First-principles data

monoclinic zirconium oxide (space group P2₁/c, No. 14), La(Zr)-V(O) pair, charge +2, spin 1/2, on the O site with 3 Zr at a mean 2.09 Å, about C1 symmetry, nucleus: Zr with 7 O at 2.04 to 2.62 Å, 2.62 Å from the atom with the most spin; DD-PBE0 on HSE06 geometries; ⁹¹Zr quadrupole coupling constant CQ -54.0 MHz; Voronoi spin population of the atom -0.004 electrons
initially bare TiN(100), after adding 8.4 Cl per nm², one impact of a neutral 50 eV Ar atom, normal incidence, aimed 0.1 Å from the highest atom (Cl), path passing 0.10 Å from Cl 2.2 Å above the top and 0.10 Å from Ti at the top, slab at 0 K; r2SCAN molecular dynamics (remark: one trajectory, not a mean); max. Ar depth relative to the highest host atom (positive below, negative above) -3.02 Å; shortest distance reached between the projectile and any chlorine atom 1.33 Å; shortest distance reached between the projectile and any titanium atom 3.16 Å; maximum Ti recoil energy in the slab 30.83 eV; maximum N recoil energy in the slab 8.89 eV; maximum Cl recoil energy in the slab 26.64 eV
a-InGaO (In:Ga = 3:1), H atom (of a hydroxyl; nearest O at 1.015 and 1.54 Å; its O has Ga at 1.95 Å (which has 3 O), In at 2.16 Å (5 O)) at interstitial H (charge -1; as a hydroxyl; nearest metals Ga at 2.3 Å, In at 2.4 Å, Ga at 2.6 Å, In at 2.6 Å and In at 3.4 Å); DFT-r2SCAN (remark: such values missed their lab check, which had only other elements; a learned potential made the glass; it may ionize in a larger cell; metals trap two of the electrons, and in HSE06 such forms are almost never as stable as charge +1); C_Q(²H) 0.156 MHz; EFG asymmetry parameter η 0.15
gas-phase abstraction Ru(cymene)(chd) + CH₃ → Ru(cyclo[C(CH(CH₂)(CH₃))CHCHC(CH₃)CHCH])(chd) + CH₄, chd: 1,3-cyclohexadiene, cymene: p-cymene; PBE0-D3(BJ)//ωB97X-D3(BJ) (remark: the same calculation in ωB97M-V missed its lab check on activation energies); enthalpy of activation at 298 K (doublet pathway, from separated reactants) 39.1 kJ/mol